Computed values

- Hg4S6Si (space group Cc, monoclinic): DFT (r2SCAN) mass fraction released as S in the first step 12.5 %